Computed values

Within HSE06 on r2SCAN+rVV10 geometries, tetragonal (P42/nmc) Hf0.5Zr0.5O2 (clamped to the polar phase's (011) plane at +1% biaxial strain, in its own lowest orientation, one quasi-random Hf16Zr16O64 cell) (remark: not checked against measurements) is found to have a highest occupied level relative to that of the polar Pca2_1 film, aligned at the anions of -0.09 eV and a conduction-band offset relative to the polar Pca21 film (anion-aligned) of 0.21 eV.